Computed values

DFT-r2SCAN predicts that PdV2O6 (space group R3) has a highest spin moment of any atom of 1.260 Bohr magnetons.